elementary step MoF2(ads) + H(ads) → MoF(ads) + HF(ads) on tetragonal MoSi2(110) (Mo/Si termination) by rev-vdW-DF2 (remark: the saddle is only one stage's, and another may be higher; DFT didn't follow the whole path) => Mo-F distance in the transition state (breaking bond) 3.05 Å, F-H distance in the transition state (forming bond) 0.95 Å, magnitude of the transition state's imaginary frequency (rigid slab) 37 cm-1, net Bader charge on the adsorbate in the transition state -0.08 e, zero-point correction to the forward barrier 0.08 eV
surface reaction MoF6_ads → MoF5_ads + F_ads on Mo(110) with 3.6 × 10¹⁴ cm⁻² of preadsorbed CH3, 1.12 nm² surface supercell by rev-vdW-DF2 (remark: the saddle is mainly another motion than the bond's breaking; further bonds break past the saddle) => Mo-F distance in the transition state (breaking bond) 3.58 Å, magnitude of the transition state's imaginary frequency (rigid slab) 25 cm-1, net Bader charge on the adsorbate in the transition state -1.59 e, zero-point correction to the forward barrier -0.01 eV